{"formula": "CdZn4Te5", "sg": "P3m1, #156", "xc": "r2SCAN and r2SCAN+rVV10", "ε_inf": 7.62, "ε_ionic": 2.49, "refractive index": 2.76, "double refraction": 0.043, "reflectance in the transparent region below the gap": 0.219, "high-frequency polarizability α_∞ [Å³ per formula unit]": 48.2}